Crystal & Method & Vertical distance across the interface [angstrom] \\
\hline
Pb(111) bonded to Li$_2$SiO$_3$(100) (lithium metasilicate structure) & r2SCAN+rVV10 & 3.06 \\